Simulation summary

YSc2AlN4 (space group Pmmm) was studied in LDA, where its mean distance from Al to its 6 nearest neighbours equals 2.148 Å. Within PBE, In3Al2GaN6 (space group C2/m) is found to have a mean distance from Al to its 6 nearest neighbours of 2.115 Å and a mean distance from Ga to its 6 nearest neighbours of 2.164 Å.